DFT results

amorphous Al2O3 on amorphous InGaZn4O7, Zn atom (bonded to 4 O at 1.88 to 2.13 Å; 0.3 Å into the amorphous InGaZn4O7 from the interface) in a stack | HSE06 hybrid DFT (remark: one small model of the interface) | q_Zn (IAO, ground state): 1.51 e